{"formula": "Al2CS", "sg": "R3m, No. 160", "xc": "PBE", "E_f [eV/atom]": -0.5}
{"formula": "Al2CdSO3", "sg": "R-3m, No. 166", "xc": "r2SCAN", "E_f [eV/atom]": -2.2}
{"formula": "Ga2In2As3N", "sg": "Pm, No. 6", "xc": "revPBE", "remark": "doubtful: it includes the strain energy of another functional's geometry", "E_f [eV/atom]": -0.1}
{"formula": "WC-type NbN", "sg": "P-6m2, No. 187", "measured": "NbN (hexagonal): formation enthalpy = -56.8 kcal/mol", "xc": "LDA", "E_f [eV/atom]": -1.6}